| Crystal | Symmetry | Functional | Remark | Kinetic barrier to dissociation of surface-bound H$_2$ with the r2SCAN meta-GGA [eV] | Energy of dissociatively adsorbed H$_2$ with adjacent fragments, using the r²SCAN functional [eV] |
|---|---|---|---|---|---|
| RhTiCl$_7$(100) | Pnnn | r2SCAN meta-GGA | on (100), nearest to Cl and Rh | 0.23 | -1.11 |